According to r2SCAN+rVV10, CsCdIBr2 (space group P21/m, monoclinic) has an average volume per atom of 38.6 Å³ per atom.